MS-B86bl predicts that Pt on the Zr site in polar orthorhombic ZrO2 (1/16 substitution) (remark: doubtful: it includes the strain energy of another functional's geometry) has a substitution energy E_sub of 9.70 eV.